First-principles data

HSE gives the Ba$_4$SbTe$_2$Br (100) surface (I4/mmm) (6.9 Å film) a conduction band minimum below the vacuum level of 2.09 eV.

HISS gives the (001) surface of Hf6Fe5Ni (Immm) (19.8 Å film) a work function φ of 4.27 eV.